DFT results

compound & symmetry & functional & result \\
\hline
NiVTe2 & P-3m1 & r2SCAN+rVV10 & calculated band gap 0.00 eV \\
silver zinc gallium telluride AgZnGaTe$_3$ & C222$_1$, #20 & the study of doping limits (r2SCAN+rVV10, against HSE06's band edges) & E$_F$ − E$_V$ at the p-type doping limit 0.11 eV; n-type Fermi-level pinning position below the conduction band edge 0.61 eV \\
Mg7Ga & P-6m2 & r²SCAN & elastic shear modulus 23 GPa; modulus of elasticity 58 GPa \\
Mg2CdZn2Te5 & C2 & HSE06 & calculated band gap 2.53 eV \\
Na-Ca-Bi compound NaCaBi$_2$ & P4/mmm, #123 & r²SCAN & formation enthalpy -0.65 eV/atom \\
strontium scandium oxide Sr$_2$Sc$_2$O$_5$ & C2/m, #12 & r²SCAN & ρ 4.32 g/cm³; energy above the convex hull of competing phases 92 meV/atom; cohesive energy per atom 6.27 eV/atom \\
barium neodymium sulfide BaNd$_2$S$_4$ & I$\bar{4}$2d, #122 & HSE06 & formation enthalpy -2.29 eV/atom \\
indium aluminum tantalum oxide InAl$_7$Ta$_{16}$O$_{48}$ & Fmmm, #69 & HSE06 & calculated band gap 1.17 eV \\